DFT results

Calculations on a vacancy on the oxygen sublattice in cubic indium sesquioxide (charge +1, spin 1/2, about C1 symmetry, nucleus: In with 5 O at 2.08 to 2.19 Å, with the most spin) with DD-PBE0 on HSE06 geometries (remark: probably depends on the cell's size) yield a quadrupole coupling eQVzz/h of ¹¹⁵In of -184 MHz and a net spin on the atom (in its Voronoi cell) of 0.116 electrons.